Relaxed structures from a DFT study of Ge on C's site at the Lomer edge dislocation in C (Fd-3m)

They can include metastable forms and reference structures, such as a clean host or a free molecule. Learned potentials proposed many of the starting structures, and made any amorphous part.

The defect in the dipole's cell (C559Ge), relaxed in r2SCAN:
560
Lattice="12.608 -12.6352 -1.2587 12.6073 12.6352 1.2585 0 0 10.0687" pbc="T T T"
C 12.614 -11.269 0.001
C 13.983 -10.378 0
C 11.477 -10.328 0.003
C 12.909 -7.664 0
C 15.445 -7.689 -0.001
C 7.975 -7.567 0
C 10.436 -7.629 0
C 11.686 -6.757 0
C 14.189 -6.77 -0.001
C 16.75 -6.786 0.001
C 6.722 -6.734 0
C 9.223 -6.739 0
C 5.482 -4.231 -0.001
C 7.962 -4.231 0
C 10.396 -4.132 0
C 12.86 -4.069 0
C 15.405 -4.032 0.001
C 18.012 -4.001 0.028
C 20.648 -4.002 0.027
C 6.722 -3.433 -0.001
C 4.311 -3.304 -0.001
C 9.132 -3.304 -0.001
C 11.552 -3.189 0
C 14.053 -3.146 0
C 16.633 -3.081 0.004
C 22.026 -3.082 0.004
C 5.923 -0.848 -0.001
C 7.521 -0.848 -0.001
C 0.991 -0.469 0
C 3.499 -0.545 0
C 9.944 -0.545 -0.001
C 12.453 -0.469 0
C 14.974 -0.413 0.003
C 23.684 -0.413 0.003
C 17.516 -0.257 0.013
C 21.143 -0.257 0.013
C 19.33 -3.119 0.139
C 12.472 -12.157 1.259
C 14.067 -9.484 1.258
C 11.564 -9.437 1.259
C 12.869 -8.56 1.259
C 15.412 -8.602 1.258
C 10.401 -8.499 1.258
C 6.722 -5.899 1.258
C 9.222 -5.893 1.258
C 11.684 -5.874 1.258
C 14.187 -5.862 1.258
C 16.745 -5.864 1.266
C 19.329 -5.86 1.263
C 5.469 -5.066 1.258
C 7.974 -5.066 1.258
C 10.433 -5.002 1.258
C 12.904 -4.966 1.258
C 15.44 -4.947 1.26
C 18.017 -4.928 1.27
C 6.722 -2.625 1.258
C 4.378 -2.438 1.258
C 9.066 -2.438 1.258
C 11.462 -2.296 1.258
C 13.966 -2.251 1.259
C 16.561 -2.18 1.262
C 22.098 -2.18 1.262
C 19.33 -2.114 1.301
C 5.637 -1.675 1.258
C 7.806 -1.675 1.258
C 3.317 -1.433 1.258
C 10.126 -1.433 1.258
C 12.596 -1.358 1.259
C 15.121 -1.303 1.26
C 23.537 -1.303 1.26
C 17.727 -1.175 1.261
C 20.931 -1.175 1.261
C 5.168 1.189 1.258
C 8.275 1.188 1.258
C 2.537 1.312 1.258
C 10.906 1.311 1.258
C 13.438 1.367 1.259
C 15.903 1.45 1.264
C 22.755 1.45 1.264
C 18.241 1.679 1.259
C 20.417 1.679 1.259
C 6.721 2.072 1.258
C 3.976 2.184 1.258
C 9.467 2.184 1.258
C 12.068 2.257 1.258
C 14.574 2.308 1.262
C 16.978 2.444 1.26
C 21.68 2.444 1.259
C 19.329 2.628 1.259
C 5.426 4.901 1.258
C 8.017 4.901 1.259
C 10.606 4.946 1.258
C 13.142 4.971 1.258
C 15.615 5.006 1.258
C 18.076 5.068 1.258
C 6.721 5.84 1.26
C 9.301 5.849 1.259
C 11.862 5.865 1.258
C 14.365 5.878 1.258
C 16.828 5.896 1.258
C 15.655 8.504 1.258
C 10.646 8.603 1.259
C 13.191 8.566 1.258
C 14.498 9.446 1.258
C 11.998 9.49 1.258
C 12.612 -11.27 2.516
C 13.982 -10.379 2.516
C 11.475 -10.33 2.516
C 12.909 -7.664 2.517
C 15.443 -7.692 2.518
C 7.975 -7.567 2.517
C 10.436 -7.629 2.516
C 11.686 -6.757 2.517
C 14.188 -6.771 2.517
C 16.746 -6.79 2.519
C 6.722 -6.734 2.517
C 9.222 -6.739 2.517
C 5.481 -4.231 2.517
C 7.962 -4.231 2.517
C 10.396 -4.132 2.517
C 12.861 -4.07 2.517
C 15.405 -4.034 2.518
C 18.008 -3.978 2.524
C 20.651 -3.978 2.523
C 6.722 -3.433 2.517
C 4.311 -3.304 2.517
C 9.133 -3.304 2.517
C 11.554 -3.189 2.517
C 14.057 -3.147 2.517
C 16.638 -3.088 2.519
C 22.02 -3.088 2.519
C 19.33 -2.997 2.545
C 5.922 -0.848 2.517
C 7.521 -0.848 2.517
C 0.987 -0.47 2.517
C 3.497 -0.545 2.517
C 9.946 -0.545 2.517
C 12.457 -0.47 2.517
C 14.987 -0.419 2.518
C 23.672 -0.419 2.518
C 17.591 -0.306 2.519
C 21.067 -0.306 2.518
C 5 0.311 2.517
C 8.443 0.311 2.517
C 2.395 0.427 2.517
C 11.048 0.427 2.517
C 13.579 0.478 2.517
C 16.088 0.556 2.519
C 22.571 0.556 2.519
C 18.526 0.847 2.515
C 20.132 0.847 2.515
C 6.721 2.996 2.517
C 4.042 3.088 2.517
C 9.401 3.088 2.517
C 11.984 3.151 2.517
C 14.487 3.198 2.518
C 16.915 3.308 2.517
C 21.743 3.308 2.517
C 19.329 3.435 2.517
C 5.408 3.968 2.517
C 8.034 3.968 2.517
C 10.639 4.033 2.517
C 13.182 4.075 2.517
C 15.65 4.136 2.517
C 18.088 4.233 2.517
C 20.57 4.233 2.517
C 16.829 6.742 2.517
C 9.306 6.771 2.524
C 11.864 6.773 2.517
C 14.367 6.761 2.517
C 15.618 7.634 2.517
C 8.034 7.707 2.529
C 10.611 7.688 2.518
C 13.147 7.669 2.517
C 14.589 10.339 2.517
C 12.084 10.385 2.518
C 13.455 11.278 2.517
C 12.472 -12.157 3.774
C 14.066 -9.485 3.775
C 11.564 -9.437 3.774
C 12.868 -8.56 3.774
C 15.41 -8.604 3.775
C 10.401 -8.499 3.774
C 6.722 -5.899 3.775
C 9.222 -5.893 3.775
C 11.684 -5.874 3.775
C 14.187 -5.863 3.775
C 16.747 -5.859 3.775
C 19.33 -5.852 3.775
C 5.469 -5.066 3.775
C 7.974 -5.066 3.775
C 10.433 -5.002 3.775
C 12.904 -4.966 3.775
C 15.44 -4.947 3.775
C 18.027 -4.91 3.775
C 6.722 -2.625 3.775
C 4.377 -2.438 3.775
C 9.066 -2.438 3.775
C 11.463 -2.297 3.775
C 13.971 -2.252 3.775
C 16.572 -2.183 3.775
C 22.087 -2.183 3.775
C 19.33 -2.079 3.775
C 5.636 -1.675 3.775
C 7.807 -1.675 3.775
C 3.316 -1.433 3.775
C 10.127 -1.433 3.775
C 12.598 -1.358 3.775
C 15.13 -1.305 3.775
C 23.529 -1.305 3.775
C 17.761 -1.185 3.775
C 20.898 -1.185 3.775
C 5.168 1.188 3.775
C 8.275 1.188 3.775
C 2.536 1.311 3.775
C 10.907 1.311 3.775
C 13.439 1.366 3.775
C 15.912 1.442 3.775
C 22.746 1.442 3.775
C 18.242 1.675 3.775
C 20.416 1.675 3.775
C 6.721 2.072 3.775
C 3.975 2.184 3.775
C 9.468 2.183 3.775
C 12.069 2.256 3.775
C 14.576 2.305 3.775
C 16.981 2.441 3.775
C 21.678 2.441 3.775
C 19.329 2.625 3.775
C 5.425 4.9 3.777
C 8.018 4.9 3.777
C 10.608 4.944 3.777
C 13.142 4.971 3.775
C 15.615 5.006 3.775
C 18.076 5.069 3.775
C 6.721 5.84 3.777
C 9.305 5.845 3.778
C 11.863 5.864 3.775
C 14.365 5.878 3.775
C 16.828 5.896 3.775
C 15.654 8.504 3.775
C 10.646 8.602 3.776
C 13.189 8.566 3.775
C 14.497 9.446 3.775
C 11.994 9.488 3.776
C 12.613 -11.269 5.032
C 13.983 -10.379 5.033
C 11.477 -10.328 5.03
C 12.908 -7.665 5.033
C 15.443 -7.692 5.032
C 7.975 -7.567 5.033
C 10.436 -7.63 5.033
C 11.685 -6.757 5.033
C 14.188 -6.771 5.033
C 16.746 -6.79 5.031
C 6.722 -6.734 5.033
C 9.222 -6.74 5.033
C 5.481 -4.231 5.034
C 7.962 -4.231 5.034
C 10.396 -4.132 5.034
C 12.861 -4.07 5.033
C 15.405 -4.034 5.033
C 18.008 -3.978 5.027
C 20.651 -3.978 5.026
C 6.722 -3.433 5.034
C 4.311 -3.304 5.034
C 9.133 -3.304 5.034
C 11.554 -3.189 5.034
C 14.057 -3.147 5.033
C 16.639 -3.088 5.031
C 22.02 -3.089 5.031
C 19.33 -2.997 5.005
C 5.922 -0.848 5.034
C 7.521 -0.848 5.034
C 0.987 -0.47 5.033
C 3.497 -0.545 5.034
C 9.946 -0.545 5.034
C 12.457 -0.47 5.033
C 14.987 -0.419 5.032
C 23.672 -0.419 5.032
C 17.591 -0.306 5.032
C 21.067 -0.306 5.031
C 5 0.311 5.034
C 8.443 0.311 5.034
C 2.395 0.427 5.034
C 11.048 0.427 5.033
C 13.579 0.478 5.033
C 16.088 0.556 5.031
C 22.571 0.557 5.031
C 18.526 0.847 5.035
C 20.132 0.847 5.035
C 6.721 2.995 5.034
C 4.041 3.087 5.034
C 9.402 3.087 5.034
C 11.985 3.15 5.033
C 14.487 3.198 5.032
C 16.915 3.308 5.033
C 21.743 3.308 5.033
C 19.329 3.435 5.033
C 5.408 3.967 5.034
C 8.035 3.967 5.034
C 10.641 4.031 5.034
C 13.183 4.075 5.033
C 15.65 4.136 5.033
C 18.088 4.233 5.033
C 20.57 4.233 5.033
C 16.829 6.742 5.034
C 9.304 6.776 5.034
C 11.864 6.772 5.034
C 14.367 6.761 5.034
C 15.617 7.634 5.034
C 8.024 7.725 5.034
C 10.611 7.688 5.034
C 13.146 7.669 5.034
C 14.587 10.339 5.034
C 12.079 10.384 5.034
C 13.452 11.277 5.034
C 19.331 -2.114 6.249
C 12.475 -12.157 6.291
C 14.067 -9.484 6.292
C 11.564 -9.437 6.291
C 12.869 -8.56 6.292
C 15.412 -8.602 6.292
C 10.401 -8.499 6.292
C 6.722 -5.899 6.292
C 9.222 -5.893 6.292
C 11.684 -5.874 6.292
C 14.187 -5.862 6.292
C 16.745 -5.864 6.285
C 19.33 -5.86 6.287
C 5.469 -5.066 6.292
C 7.974 -5.066 6.292
C 10.433 -5.002 6.292
C 12.904 -4.966 6.292
C 15.44 -4.947 6.29
C 18.017 -4.927 6.28
C 6.722 -2.625 6.292
C 4.378 -2.438 6.292
C 9.066 -2.438 6.292
C 11.462 -2.296 6.292
C 13.966 -2.251 6.291
C 16.561 -2.18 6.288
C 22.098 -2.18 6.288
C 5.637 -1.675 6.292
C 7.806 -1.675 6.292
C 3.317 -1.433 6.292
C 10.126 -1.433 6.292
C 12.596 -1.358 6.292
C 15.121 -1.303 6.29
C 23.537 -1.303 6.29
C 17.728 -1.175 6.289
C 20.93 -1.176 6.289
C 5.168 1.188 6.292
C 8.275 1.188 6.292
C 2.536 1.311 6.292
C 10.907 1.311 6.292
C 13.438 1.367 6.291
C 15.903 1.45 6.286
C 22.755 1.45 6.286
C 18.241 1.679 6.291
C 20.417 1.679 6.291
C 6.721 2.072 6.292
C 3.975 2.184 6.292
C 9.467 2.183 6.292
C 12.068 2.256 6.292
C 14.574 2.308 6.289
C 16.978 2.444 6.291
C 21.68 2.444 6.29
C 19.329 2.628 6.291
C 5.425 4.9 6.291
C 8.018 4.899 6.291
C 10.608 4.943 6.291
C 13.143 4.971 6.292
C 15.615 5.006 6.292
C 18.076 5.068 6.292
C 6.721 5.84 6.29
C 9.305 5.845 6.29
C 11.863 5.864 6.292
C 14.365 5.878 6.292
C 16.828 5.896 6.292
C 15.654 8.504 6.292
C 10.646 8.601 6.291
C 13.189 8.566 6.292
C 14.497 9.446 6.292
C 11.994 9.488 6.292
C 19.329 -3.119 7.411
C 16.75 -6.786 7.55
C 15.405 -4.032 7.55
C 18.011 -4.001 7.523
C 20.648 -4.002 7.523
C 16.633 -3.082 7.546
C 22.026 -3.082 7.546
C 14.974 -0.414 7.547
C 23.684 -0.414 7.547
C 17.516 -0.257 7.537
C 21.142 -0.257 7.537
C 13.576 0.479 7.55
C 16.074 0.57 7.536
C 22.585 0.57 7.536
C 18.51 0.854 7.55
C 20.148 0.853 7.55
C 14.487 3.198 7.55
C 21.744 3.309 7.55
C 9.306 6.771 7.543
C 8.034 7.707 7.538
C 10.611 7.688 7.549
C 12.084 10.385 7.55
C 12.614 -11.269 7.551
C 13.983 -10.379 7.551
C 11.476 -10.329 7.551
C 12.909 -7.664 7.551
C 15.445 -7.689 7.551
C 7.975 -7.567 7.551
C 10.436 -7.629 7.551
C 11.686 -6.757 7.551
C 14.189 -6.77 7.551
C 6.722 -6.734 7.551
C 9.223 -6.739 7.551
C 5.482 -4.231 7.551
C 7.962 -4.231 7.551
C 10.396 -4.132 7.551
C 12.86 -4.07 7.55
C 6.722 -3.433 7.551
C 4.311 -3.304 7.551
C 9.132 -3.304 7.551
C 11.552 -3.189 7.551
C 14.053 -3.146 7.55
C 5.923 -0.848 7.551
C 7.521 -0.848 7.551
C 0.991 -0.469 7.55
C 3.499 -0.545 7.551
C 9.944 -0.545 7.551
C 12.453 -0.469 7.55
C 5 0.311 7.551
C 8.443 0.311 7.551
C 2.396 0.427 7.551
C 11.047 0.427 7.551
C 6.721 2.996 7.551
C 4.042 3.088 7.551
C 9.401 3.088 7.551
C 11.984 3.151 7.551
C 16.914 3.309 7.55
C 19.329 3.436 7.55
C 5.408 3.968 7.55
C 8.034 3.968 7.55
C 10.639 4.033 7.551
C 13.182 4.075 7.551
C 15.65 4.137 7.55
C 18.088 4.234 7.55
C 20.571 4.234 7.55
C 16.829 6.742 7.551
C 11.864 6.773 7.55
C 14.367 6.761 7.55
C 15.618 7.633 7.551
C 13.147 7.669 7.55
C 14.589 10.339 7.55
C 13.455 11.278 7.55
C 12.475 -12.157 8.811
C 14.067 -9.484 8.81
C 11.564 -9.437 8.81
C 12.869 -8.56 8.81
C 15.412 -8.602 8.809
C 10.401 -8.499 8.81
C 6.722 -5.899 8.81
C 9.222 -5.893 8.81
C 11.685 -5.874 8.81
C 14.188 -5.861 8.809
C 16.751 -5.855 8.809
C 19.329 -5.856 8.809
C 5.469 -5.066 8.809
C 7.974 -5.066 8.809
C 10.433 -5.002 8.809
C 12.905 -4.966 8.809
C 15.443 -4.944 8.809
C 18.035 -4.915 8.81
C 6.722 -2.625 8.809
C 4.379 -2.438 8.809
C 9.065 -2.438 8.809
C 11.458 -2.296 8.809
C 13.953 -2.249 8.809
C 16.517 -2.163 8.809
C 22.142 -2.163 8.809
Ge 19.329 -1.911 8.81
C 5.637 -1.675 8.809
C 7.806 -1.675 8.809
C 3.319 -1.433 8.809
C 10.124 -1.433 8.809
C 12.591 -1.358 8.809
C 15.103 -1.305 8.81
C 23.555 -1.305 8.809
C 17.59 -1.08 8.81
C 21.068 -1.08 8.809
C 5.168 1.189 8.809
C 8.275 1.188 8.809
C 2.537 1.312 8.809
C 10.906 1.311 8.809
C 13.437 1.367 8.81
C 15.905 1.45 8.81
C 22.754 1.45 8.809
C 18.241 1.681 8.81
C 20.418 1.681 8.809
C 6.721 2.072 8.809
C 3.976 2.184 8.809
C 9.467 2.184 8.809
C 12.068 2.257 8.81
C 14.575 2.307 8.809
C 16.978 2.445 8.809
C 21.681 2.445 8.809
C 19.329 2.628 8.809
C 5.426 4.901 8.809
C 8.017 4.901 8.809
C 10.606 4.946 8.809
C 13.142 4.971 8.809
C 15.615 5.006 8.809
C 18.076 5.068 8.809
C 6.721 5.84 8.808
C 9.301 5.849 8.808
C 11.862 5.865 8.809
C 14.365 5.878 8.809
C 16.828 5.896 8.809
C 15.655 8.503 8.809
C 10.646 8.603 8.808
C 13.191 8.566 8.809
C 14.498 9.446 8.809
C 11.998 9.49 8.809
C 5 0.311 10.068
C 8.443 0.311 10.068
C 2.396 0.427 10.068
C 11.047 0.427 10.068
C 13.576 0.479 10.069
C 16.074 0.57 10.083
C 22.585 0.57 10.082
C 18.51 0.854 10.069
C 20.148 0.853 10.069
C 6.721 2.996 10.068
C 4.042 3.088 10.068
C 9.401 3.088 10.068
C 11.984 3.152 10.068
C 14.487 3.198 10.069
C 16.914 3.309 10.069
C 21.744 3.309 10.069
C 19.329 3.436 10.068
C 5.408 3.969 10.068
C 8.034 3.968 10.068
C 10.639 4.034 10.068
C 13.182 4.075 10.068
C 15.65 4.137 10.068
C 18.088 4.234 10.068
C 20.571 4.234 10.068
C 16.829 6.742 10.068
C 9.3 6.78 10.068
C 11.863 6.774 10.068
C 14.366 6.761 10.068
C 15.617 7.634 10.068
C 8.016 7.72 10.068
C 10.608 7.691 10.068
C 13.146 7.669 10.068
C 14.592 10.339 10.068
C 12.097 10.387 10.068
C 13.46 11.277 10.068
